formula	space group	system	functional	remark	result
surface reaction CHCHCHCO_ads → CHCHCH_ads + CO_ads over Rh(211)	-	-	harmonic transition-state theory on RPBE//rev-vdW-DF2	-	log10 of the forward rate coefficient in s⁻¹ at 200 °C 13.0; log10 of the forward rate coefficient in s⁻¹ at 300 °C 13.1; log10 of the forward rate coefficient in s⁻¹ at 400 °C 13.1; log10 k_b (s⁻¹ per site, unit coverages) at 300 °C 2.7
alpha-alumina	R-3c	Y dopant on an Al site, charge +1, spin 1/2, about C1 symmetry, nucleus: Al with 5 O at 1.79 to 2.00 Å, 2.34 Å from the atom with the most spin	PBEsol on HSE06 geometries	the isotropic part lacks core polarization	isotropic hyperfine parameter a for ²⁷Al -9.05 MHz; b(²⁷Al) = (A_∥ − A_iso)/2 0.55 MHz
surface step N2H4* + O* → NH2NH* + OH* on the (0001) face of ruthenium	-	-	RPBE//rev-vdW-DF2	-	reaction barrier referenced to the separately adsorbed reactants 0.56 eV
alpha-cobalt	-	interstitial H (H_i) diffusion, path: the lowest for long-range travel	PBEsol	a rival form or path lies close; the same calculation in RPBE missed its lab check	migration volume (positive if pressure raises the barrier) 1.1 Å3; slope of migration energy vs. tensile biaxial strain in the (001) plane -7 meV/%; lowest (signed) strain coefficient of the migration energy among orientations, under uniaxial tension along [100] -19 meV/%; maximum strain derivative of the migration barrier over orientations, uniaxial stress along [100] (tensile strain positive) 6 meV/%
In-substituted Si3Ge (P-4m2, 4.17% of the Si sublattice, dopant concentration 1.5×10²¹ cm⁻³)	-	ordered alloy, periodic array of neutral dopants, site beside 2 Si and 2 Ge, at the undoped r2SCAN lattice, site symmetry mm2, no spin-orbit coupling	LAK on r2SCAN geometries	the same calculation in HSE06 missed its lab check; another form is close in energy, and other methods may prefer it	optical effective mass of the undoped host at the same hole concentration in the rigid-band approximation 0.389 m0; unscreened plasmon energy of the undoped host at matched hole density in the rigid-band approximation (RBA) 2.31 eV
gaseous Ir(dmae)2⁺	-	singlet, cation of: bis(2-dimethylaminoethoxo)iridium	r2SCAN-D4//ωB97X-D3(BJ)	-	E(triplet) − E(singlet) 0.45 eV
gaseous MoO(NH2)⁻	-	triplet, anion of: amidooxomolybdenum	ωB97X-D3(BJ)	-	zero-point energy correction 0.709 eV; lowest harmonic vibrational wavenumber 166 cm⁻¹; maximum harmonic vibrational wavenumber 3672 cm⁻¹
zinc-blende GaAs	F-43m	interstitial Na, charge +1, no free-carrier scattering, 1e20 defects/cm³, 300 K, relaxation-time approximation	PBEsol (partly with r2SCAN force constants) + T-matrix and Boltzmann transport	the same calculation in r2SCAN missed its lab check on dopants that give free carriers; the defect's scattering is probably a little low	50% accumulation frequency of the lattice thermal conductivity 1.4 THz; phonon mean free path Λ corresponding to a normalized cumulative thermal conductivity of 50% 280 nm